Computed values

tetragonal SrPbSn2O6 (P4/mmm) by HSE06 => theoretical energy band gap 3.13 eV
monoclinic SnZn3O4 (Cm) by PBE (remark: doubtful) => reciprocal of the direction-averaged inverse hole effective mass 1.558 m_e